DFT results

When Sn3P4 in P63/m is calculated with PET-MAD-S 1.6 (machine-learned potential), the incompressibility is 48 GPa.

When ordered Sn0.5Ge0.5S in P4/mmm is calculated with DFT (PBEsol), the incompressibility is 65 GPa.